Ti-Pd-In compound TiPd6In (P4/mmm) by GGA-PBEsol -> C33 243.7 GPa, C44 98.41 GPa, isotropic Poisson ratio (VRH) 0.329, polycrystalline longitudinal elastic wave velocity vl 5.063 km/s, aggregate shear-wave velocity VS 2.556 km/s, θD from the mean sound velocity 345.6 K
VZr2Se3S3 (P1) by r²SCAN+D3(BJ) -> calculated band-gap energy 0.0 eV
BaCaNi2Ru2Ge4 (C222) by optB88-vdW -> calculated band-gap energy 0.0 eV
Ti4AlC2As (P-6m2) by r2SCAN meta-GGA -> 300 K lattice-scattering resistivity in the basal plane 28.50 μΩ·cm, ρc (phonon-limited, 300 K) 52.83 μΩ·cm, electron-phonon interaction constant lambda 0.483, electronic MFP λe (T = 300 K) 5.052 nm
copper gallium germanide CuGaGe (F-43m) by vdW-DF3-opt2 -> density of states within about 0.2 eV of the Fermi energy 0.347 states/eV per atom, mean Fermi velocity ⟨vF⟩ 11.04 10⁵ m/s
Ti4InC2S (P-6m2) by r²SCAN+rVV10 -> average volume per atom 14 Å^3/atom
CuGaC4N4 (P-43m), uniaxial ε_[111] = +1.5%, ε⊥ = 0 by r2SCAN meta-GGA (remark: without LO-TO splitting) -> ω_max(Γ) 2273 cm^-1
MgBeGe2P4 (I-4), ε_biax = -2.4% in the (001) plane by rSCAN -> total energy per atom referenced to zero strain 9.694 meV/atom, average in-plane normal stress (+ tensile, − compressive) -3.357 GPa
Al3BN2P2 (P-4m2), +2.4% biaxial strain in the (001) plane by HSE06 hybrid DFT -> average volume per atom 13 Å^3/atom
Hg2SnSiP4 (I-4) by r²SCAN+rVV10 -> calculated band-gap energy 0.8 eV
Hf4N4At3Br (Fmm2) by HSE06+D3(BJ) -> incompressibility 49 GPa
BaCaGeBi (Pmmm) by r²SCAN+SOC -> E_form -0.6 eV per atom